DFT results

We ran transition-state theory on HSE06-D3(BJ)//r2SCAN+rVV10 on the reaction OH* + Si(OH)(OtBu)3 → C12H27O4Si* + H2O (Si(OH)(OtBu)3 = tris(tert-butoxy)(hydroxy)silane) on methylated amorphous SiO2 (a model of SiOCH), with 2.8 Si-CH3 and 1.4 OH per nm² (1.45 nm² cell, gas at 10 Pa) (remark: r2SCAN+rVV10 missed its lab check on sticking probabilities; one patch of a glass that a learned potential made; the slab may have a lower form; with estimated vibrations) and found that its common logarithm of the net per-site reaction rate in s⁻¹ at 150 °C, competition from other reactions ignored is -8.5, its common logarithm of the net per-site reaction rate in s⁻¹ at 250 °C, competition from other reactions ignored is -7.7, its common logarithm of the net per-site reaction rate in s⁻¹ at 350 °C, competition from other reactions ignored is -7.1 and its common logarithm of the net per-site reaction rate in s⁻¹ at 450 °C, competition from other reactions ignored is -6.7.